Computed values

| compound | symmetry | case | method | result |
|---|---|---|---|---|
| In2LiNi (111) surface | Fm-3m | no spin | r²SCAN+rVV10 | work function 3.48 eV |
| hcp Hf | P63/mmc | - | r2SCAN | net moment 0.00 μB per atom |
| AlLi2Pt | F-43m | - | PBE | energy of formation -0.70 eV per atom |
| BrFMn | Pmmn | - | r²SCAN+rVV10 | largest atomic moment 4.14 μB; magnetisation 0.00 T; lead of parallel spins over the best other order -31 meV per magnetic atom |
| BeO4U | Cmcm | - | r²SCAN+rVV10 | energy of formation -3.09 eV per atom |
| caesium antimony bromide | P-3m1 | H at an interstitial site (H_i) | r²SCAN+rVV10, against HSE06's band edges | defect's donor level, below the conduction-band bottom 1.41 eV; interstitial hydrogen's acceptor level above the valence-band top 0.98 eV; defect's deepest level, from the nearer band edge 0.98 eV |
| B4HfNb2 | Immm | H at an interstitial site (H_i) | r2SCAN | binding energy of one added H atom -0.63 eV; volume that one added H atom takes up 2.1 Å³; change of the cell's net moment with one H atom added 0.00 μB |
| AuCsCu2S2 | C2/m | H at an interstitial site (H_i) | the study of a defect (r²SCAN+rVV10, against HSE06's band edges) | defect's formation energy in mid-gap, under the growth that favours it 1.63 eV; formation energy of interstitial H⁺ at the valence-band top 1.23 eV |